First-principles data

## CaLaIr₄Ga₄ (P4/mmm)
DFT-r2SCAN results
elastic stiffness C11: 206 GPa
elastic stiffness C12: 82.1 GPa
elastic stiffness C13: 90.4 GPa
elastic stiffness C33: 170 GPa
elastic stiffness C44: 47.7 GPa
elastic stiffness C66: 73.6 GPa

## ZnC₄N₂H₄I₂ (P2₁/m)
r2SCAN+rVV10 results
elastic stiffness C46: -1.1 GPa

## TlMnF₄ (C2/c)
r2SCAN+U results
elastic stiffness C44: 35.5 GPa
elastic stiffness C55: 24.0 GPa
elastic stiffness C66: 21.4 GPa
elastic stiffness C15: 8.0 GPa
elastic stiffness C25: 0.0 GPa
elastic stiffness C35: -4.0 GPa

## C12H6O2Br4 (C2)
r2SCAN+rVV10 results
elastic stiffness C46: -0.6 GPa